near-interface N vacancy with incorporated O in the Si₂N₂O/Si(001) stack, 0.2 Å into the Si from interface 1 by DFT (r2SCAN) (remark: one site in one model; includes a wider rearrangement of the stack; not checked against measurements) → binding energy E_b referenced to an isolated O atom, positive for a bound state, with the defect charge unchanged at -1 7.72 eV